With GGA-PBEsol, we obtain for La6Pd9Au3Si2Sb10 in C222 (closely spaced impurity pair) a density of states within about 0.4 eV of the Fermi level of 0.356 states/eV per atom. Calculations on Bi substituting for Sb in Sr2Au2Sb in Immm (16.7% Bi) with MS0 yield a density of states within about 0.4 eV of the Fermi level of 0.426 states/eV per atom. With HSEsol, we obtain for an Au atom occupying a Ni lattice site in HfPt2Ni in P4/mmm (doped with 25% gold) a density of states within about 0.4 eV of the Fermi level of 0.356 states/eV per atom. With rev-vdW-DF2, we obtain for a neutral vanadium interstitial in Zr3Ti3V4Si6 in Amm2 (32-atom supercell) a density of states within about 0.4 eV of the Fermi level of 0.644 states/eV per atom. With HSE, we obtain for a neutral Ga-on-Y antisite defect in Y2IrNi3Ga4 in P-4m2 (30-atom supercell) a density of states within about 0.4 eV of the Fermi level of 0.380 states/eV per atom. Calculations on Co2PtPd in P4/mmm with r²SCAN yield a density of states within about 0.4 eV of the Fermi level of 0.866 states/eV per atom, a spin polarisation near the Fermi level of -67.06 % and a largest spin moment on one atom of 2.122 μB. Calculations on Mo6PtAl in P-4m2 with HSEsol yield a density of states within about 0.4 eV of the Fermi level of 0.589 states/eV per atom. Calculations on a Sc atom occupying a Ti lattice site in TiVAl2 in P4/mmm (1 of 9 replaced) with HSE yield a density of states within about 0.4 eV of the Fermi level of 0.424 states/eV per atom. Calculations on Sn substituting for In (site 2 of 2) in La9In3O2 in P-3m1 (1 in 6) with GGA-PBEsol yield a density of states within about 0.4 eV of the Fermi level of 1.018 states/eV per atom. With GGA-PBEsol, we obtain for a Mo atom occupying a vanadium lattice site (site 2 of 3) in V7Ir in I4/mmm (1 of 28 replaced) a density of states within about 0.4 eV of the Fermi level of 0.908 states/eV per atom. Calculations on a Cd atom occupying a Zn lattice site in TiPd2Zn in I4/mmm (doped with 11.1% cadmium) with r²SCAN (remark: doubtful: the average over energy may be far from the value at the Fermi level itself, and can even change the other way) yield a density of states within about 0.4 eV of the Fermi level of 0.732 states/eV per atom. With r²SCAN+SOC, we obtain for Nb substituting for Sc (next to 12 Al, 1 La and 3 Sc) in LaSc3Al8 in P3m1 (1 in 9) a density of states within about 0.4 eV of the Fermi level of 0.504 states/eV per atom. Calculations on CsKPb2Bi2 in Cm with vdW-DF-cx yield a density of states within about 0.4 eV of the Fermi level of 0.161 states/eV per atom. Calculations on a neutral Mo vacancy (site 2 of 6) in HfVMo14 in Cmmm (32-atom cell) with r²SCAN yield a density of states within about 0.4 eV of the Fermi level of 0.642 states/eV per atom. With GGA-PBEsol, we obtain for a neutral Ca-on-Tl antisite in Ca3TlN in Pm-3m (40-atom cell) (remark: doubtful) a density of states within about 0.4 eV of the Fermi level of 0.629 states/eV per atom. Calculations on a Zn atom occupying an Au lattice site in La6AuGa in C2/m (1 of 4 replaced) with GGA-PBEsol yield a density of states within about 0.4 eV of the Fermi level of 1.221 states/eV per atom. Calculations on a neutral Ag vacancy (site 1 of 5) in Ag5In3 in P3m1 (32-atom supercell) with GGA-PBEsol yield a density of states within about 0.4 eV of the Fermi level of 0.327 states/eV per atom. With HSE, we obtain for rock-salt tantalum carbide a density of states within about 0.4 eV of the Fermi level of 0.244 states/eV per atom. Calculations on a Ge atom occupying a Si lattice site (3-fold site) in Ca2RuSi2 in C2/m (1 of 12 replaced) with HISS yield a density of states within about 0.4 eV of the Fermi level of 0.364 states/eV per atom. Calculations on a neutral Ti vacancy in TiMo7 in P4/mmm (32-atom supercell) with GGA-PBEsol yield a density of states within about 0.4 eV of the Fermi level of 0.677 states/eV per atom. Calculations on a neutral Au-on-Al antisite defect in MgScAu4Al2 in R-3m (32-atom supercell) with mTASK yield a density of states within about 0.4 eV of the Fermi level of 0.343 states/eV per atom. With r²SCAN, we obtain for a Pt atom occupying a Ru lattice site in Mg3Ru2Ga3 in P-62m (1 of 6 replaced) a density of states within about 0.4 eV of the Fermi level of 0.437 states/eV per atom. Calculations on Zr4GeSi in P4/mcc with r²SCAN+SOC yield a density of states within about 0.4 eV of the Fermi level of 0.499 states/eV per atom. Calculations on a neutral Pd vacancy (8-fold site) in Ca2ScPd3As4 in P-4m2 (40-atom supercell) with TM yield a density of states within about 0.4 eV of the Fermi level of 0.404 states/eV per atom. With r²SCAN+rVV10, we obtain for Sc substituting for Ti in TiTaCo3Cu in R3m (1 in 4) a density of states within about 0.4 eV of the Fermi level of 1.214 states/eV per atom. With r²SCAN+rVV10, we obtain for a Mo atom occupying a vanadium lattice site in Ta5VSn2 in P-4m2 (1 of 4 replaced) a density of states within about 0.4 eV of the Fermi level of 0.956 states/eV per atom. Calculations on Bi substituting for V (site 2 of 2) in Zr3V3C in Fd-3m (1 in 12) with WC yield a density of states within about 0.4 eV of the Fermi level of 1.215 states/eV per atom. With HISS, we obtain for Hf4NiSi in I422 a density of states within about 0.4 eV of the Fermi level of 0.679 states/eV per atom. Calculations on a neutral Ge-on-Co antisite defect in Fe6CoGe in R-3m (32-atom supercell) with r²SCAN yield a density of states within about 0.4 eV of the Fermi level of 0.597 states/eV per atom, a spin polarisation near the Fermi level of -42.30 % and a largest spin moment on one atom of 2.934 μB. Calculations on a neutral Se vacancy in Y2TeSe in P4mm (32-atom cell) with GGA-PBEsol yield a density of states within about 0.4 eV of the Fermi level of 0.512 states/eV per atom. Calculations on Cs2TaClBr5 in I4mm with GGA-PBEsol yield a density of states within about 0.4 eV of the Fermi level of 0.755 states/eV per atom. With r²SCAN+rVV10, we obtain for double perovskite Ba2FeWO6 in Fm-3m (remark: doubtful: the run may have ended in a false, metastable or unconverged electronic or spin state) a density of states within about 0.4 eV of the Fermi level of 0.243 states/eV per atom and a spin polarisation near the Fermi level of -99.76 %.